First-principles data

a mean-field microkinetic model on r²SCAN+rVV10//rev-vdW-DF2 (worse than guessing on published processes) gives Rh growth on Rh(111) by thermal ALD, half-cycle A: RhH(CO)4, half-cycle B: N2O (doses: 10 Pa for 2 s then 100 Pa for 10 s, with 5 s purges) (remark: this model missed its lab check; the model has no sink for the precursor's carbon, so any that stays limits growth; the slab's lower magnetic state isn't used) an ALD window lower temperature limit, 50–400 °C scan of 50 °C.
a mean-field microkinetic model on r²SCAN+rVV10//rev-vdW-DF2 (worse than guessing on published processes) predicts that thermal ALD of Ru on Ru(0001) from Ru(cymene)(tmm), then H2O (doses: 10 Pa for 2 s then 100 Pa for 10 s, with 5 s purges, cymene: p-cymene, tmm: trimethylenemethane) (remark: this model missed its lab check; the model has no sink for the precursor's carbon, so any that stays limits growth) has an ALD window lower temperature limit, 50–400 °C scan of 350 °C.